Computed values

## cubic InP [F4̄3m], Ag at the In position, total magnetization (μB): 2 for q = 0, 1 for q = -1
DFT-HSE06 results
remark: such values missed their lab check
emission FWHM at 0 K for electron capture in charge state 0: 0.12 eV
full width at half maximum of the emission band at 0 K for hole capture at charge -1: 0.10 eV

## α-cristobalite SiO2(101) with 4.9 single silanols per nm², one impact of a neutral 50 eV Ar atom, incident along the normal, aimed at a point 0.1 Å from the highest Si atom, on a line that passes 0.87 Å from O at the top and 1.68 Å from H 0.1 Å above the top, slab at 0 K, depths below the host's highest atom, negative above it
r²SCAN molecular dynamics results
remark: one trajectory, not a mean
potential energy change ΔV at 0.8 fs along the trajectory: 0.00 eV
potential energy change ΔV at 5 fs along the trajectory: 0.16 eV
potential energy change ΔV at 9.2 fs along the trajectory: 1.65 eV
potential energy change ΔV at 13.4 fs along the trajectory: 8.12 eV
potential energy change ΔV at 19 fs along the trajectory: 10.02 eV
potential energy change ΔV at 25.6 fs along the trajectory: 13.59 eV

## the reaction NH2NH* → NHNH* + H* on Pt(111)
harmonic transition-state theory on RPBE//rev-vdW-DF2 results
decadic logarithm of the forward rate coefficient in s⁻¹ at 200 °C: 4.6
decadic logarithm of the forward rate coefficient in s⁻¹ at 300 °C: 6.1
decadic logarithm of the forward rate coefficient in s⁻¹ at 400 °C: 7.2
log10 kb (s⁻¹ per site, unit coverages) at 300 °C: 7.3

## a single Sb adatom on bare NiAl(110)
r²SCAN+rVV10 results
remark: this method missed its lab check on barriers
activation energy for adatom hopping along the easiest direction: 0.545 eV
ΔE_hop, second easiest direction: 0.610 eV

## Ge at the [11̄00](112̄3) STGB in hcp Ru (tilt axis [11̄00], boundary plane (112̄3)), area per solute atom of 0.83 nm²
DFT-PBEsol results
remark: the same calculation in r2SCAN missed its lab check
minimum segregation energy over all sites, relative to a substitutional site in bulk Ru (negative if bound): -1.10 eV

## aqueous reaction Ge(OH)₃-OH + HF (Ge-O bond cleavage), associative pathway, 3 additional explicit waters, etchant concentration 1 mol/L
ωB97M-V/SMD//B3LYP-D4 results
remark: this method missed its lab check
electronic energy ΔE of the product complex referenced to the free reactants: -46.1 kJ/mol

## monoclinic HfO₂, defect pair of Al at the Hf position and S at the O position, q = +3, 3-coordinate O site, point group C1
HSE06 at r²SCAN's lattice results
average distance between the defect S atom and 2 neighboring O atoms: 1.573 angstrom

## amorphous indium gallium zinc oxide with an atomic ratio of In:Ga:Zn = 3:2:1, O atom (bonded to 2 In and 1 Ga; to 2 In and 2 Ga without the defect; 3.36 Å from the defect) at an O vacancy holding two H (charge +2; as one H on metal and a hydroxyl; the missing O was bonded to 1 In, 1 Ga and 1 Zn; nearest metals Zn at 1.9 Å, Ga at 1.9 Å, In at 2.3 Å, Ga at 3.3 Å and In at 3.7 Å)
LAK on r²SCAN geometries results
remark: such values missed their lab check; a learned potential made the glass
¹⁷O quadrupole coupling constant (C_Q): 4.33 MHz

## α-Al₂O₃, defect pair of Ga at the Al position and an O vacancy, charge +1, spin 1/2, about C1 symmetry, nucleus: Al with 5 O at 1.83 to 1.94 Å, 3.3 Å from the atom with the most spin
DD-PBE0 on HSE06 geometries results
remark: this charge is never the stable one
²⁷Al quadrupolar coupling constant: 8.53 MHz
spin density integrated over the atom's Voronoi cell: 0.149 electrons

## HfZrO4 [Pc], Al on Zr's site next to Si on Hf's site, polar orthorhombic phase, Hf and Zr in alternate (001) planes, charge 0, spin 1/2, about C1 symmetry, nucleus: Hf with 7 O at 2.00 to 2.74 Å, 2.74 Å from the atom with the most spin
DD-PBE0 on HSE06 geometries results
remark: a lower, rearranged state exists
spin density integrated over the atom's Voronoi cell: -0.002 electrons

## Ta₄N₃ [I4/mmm], F interstitial defect, most stable position, F coordination: 5 Ta + 3 N
DFT-r2SCAN results
remark: rough, from a coarse k-mesh
defect relaxation volume: 6.6 Å^3

## ZrB₂ [P6/mmm], dissolved Ta, Δμi ≤ 0 and vacancy E_f ≥ 0 as the only bounds on the rich limits, no limits from other compounds
PBEsol on r²SCAN geometries results
remark: not checked against measurements; may not be converged with the cell's size; this route is in doubt
activation energy for interstitial diffusion at equilibrium under Zr-rich conditions, referenced to the most stable site: 14.02 eV
activation energy for interstitial diffusion at equilibrium under B-rich conditions, referenced to the most stable site: 17.27 eV

## As₂Se₃ [C2/m], Al interstitial defect
r²SCAN+rVV10 with HSE06 band edges + a hydrogenic model with r²SCAN's band mass results
remark: a lower state may be missing; this method missed its lab check
transition level ε(0/+) measured from the VBM: 1.06 eV
transition level ε(0/+) measured down from the CBM: 0.00 eV

## atomic O adsorbed on Ir(211) precovered with 1.6 (MeCp) per nm², 1.82 nm² cell
rev-vdW-DF2 results
net adsorbate charge (Bader partitioning of the electron density): -0.77 e
change in surface work function after adsorption: 0.07 eV
upper end of the adsorbate's harmonic vibrational spectrum: 559 cm-1

## amorphous Si₃₆O₇₅H₆ cell representing SiO₂ with one OH per six silicon atoms, reaction Si-OH + HBr → Si-Br + H2O of one molecule with one Si-OH bond, local environment of one typical 1.61 Å bond: 4 O around the attacked Si, 1 H and 1 Si on the leaving O, whose remaining bond makes 120° with that bond
transition-state theory on r²SCAN+rVV10 results
remark: not checked against measurements; the glass is a bond-switching model; rough, as the saddle's unstable mode wasn't resolved; leaves out any barrier to the bond's final parting; no tunnelling or back reaction
common logarithm of the preexponential factor A in s⁻¹ (T = 25 °C, zero-point contribution included): 11.9
log10 rate coefficient (s⁻¹, molecule already at the bond, 400 °C): 11.0
log₁₀ of the pseudo-first-order rate constant per bond in s⁻¹, in equilibrium with gas at 1 bar and 400 °C: -3.1
common logarithm of the preexponential factor A in s⁻¹ (T = 400 °C, zero-point contribution included): 11.9
log10 rate coefficient (s⁻¹, molecule already at the bond, 900 °C): 11.4
log₁₀ of the pseudo-first-order rate constant per bond in s⁻¹, in equilibrium with gas at 1 bar and 900 °C: 0.0

## NaCl-type GaN with 8.33% Li and 16.7% Zr substitution on the cation sublattice, fully relaxed, single Ga₃₆Zr₈Li₄N₄₈ SQS
DFT-r2SCAN results
remark: not checked against measurements
lattice constant a: 4.322 angstrom